First-principles data

We ran HSE06+D3 on trigonal SnPt₂SSe₅ (space group P3m1, no. 156) (-3.6% biaxial strain in the (0001) plane) and found that its calculated band gap is 1.20 eV. When cubic MgS₂ (space group Pa3̄, no. 205) is calculated with DFT-LDA, the hole mass (harmonic mean over directions) is 0.787 m_e. When tetragonal ZnSnSb₂ (space group I4̄2d, no. 122) is calculated with BEEF-vdW, the formation energy is -0.07 eV/atom. We ran r2SCANh on Cd2Be3Te5 (space group I-4m2) and found that its calculated band gap is 2.69 eV. We ran TASK on cubic CaF₂ (+1% uniaxial strain along [111]) and found that its hole mass (harmonic mean over directions) is 2.143 m_e. When high-pressure UO₃ (+1.8% shear strain between [100] and [010]) is calculated with DFT (PBEsol), the energy relative to the unstrained cell is 1.472 meV/atom and the shear stress is 1.988 GPa. We ran PBEsol+D3(BJ) on monoclinic C₁₃H₁₀N₄O₅ (space group C2, no. 5) and found that its calculated smallest direct gap is 1.973 eV. When CrMn2Co (space group Fm-3m) is calculated with r2SCAN meta-GGA, the magnetic moment is 2.80 μB/atom.